DFT results

formula  system  functional  remark  lower limit of log10 of the uptake-rate ratio W(110)/Si₃N₄ at 150 °C  lower limit of log10 of the uptake-rate ratio W(110)/Si₃N₄ at 250 °C  lower limit of log10 of the uptake-rate ratio W(110)/Si₃N₄ at 350 °C  upper limit of log10(R_W(110)/R_Si₃N₄) for uptake at 150 °C  upper limit of log10(R_W(110)/R_Si₃N₄) for uptake at 250 °C  upper limit of log10(R_W(110)/R_Si₃N₄) for uptake at 350 °C
W(110) (bare) against a-Si₃N₄ terminated by NH₂ at 4.3 per nm² and NH at 4.3 per nm²  initial uptake of tris(dimethylamino)silane after the inhibitor (dimethylamino)trimethylsilane (100 Pa; a full layer wherever it stays), precursor at 10 Pa  transition-state theory on optB88-vdW//r2SCAN+rVV10 (no better than guessing on published processes)  r2SCAN+rVV10 missed its lab check on sticking probabilities; first steps on ideal surfaces, not a film's selectivity; one patch of a glass that a learned potential made; the limits are for a further step that takes 1 s or no time; the reference surface relaxed to a lower form; the slab has a lower form; this approach missed its lab check on selectivity; uptake on W(110) may be too high  -19.2  -18.3  -17.7  -9.8  -8.2  -7.1